DFT results

HSE06 ΔSCF on r2SCAN geometries predicts that the metal atom (of those within 4 Å) whose 1s level changes most at an O vacancy (charge +2) in amorphous InZnO_x (In/Zn = 1/1) (remark: not checked against measurements; a learned potential made the glass; without the cell's charged background, about 0.2 eV higher per unit of positive charge; some sites aren't minima in HSE06; some sites include a lasting rearrangement of the glass) has an In 3d XPS binding-energy shift from the element's average in the defect-free film (mean over 7 In-occupied sites) of 0.11 eV, an In 3d binding energy minus its mean value in the defect-free film (minimum over 7 In sites) of -0.34 eV and a highest In 3d core-level shift among 7 In sites, relative to the mean In 3d binding energy of the defect-free film of 0.42 eV.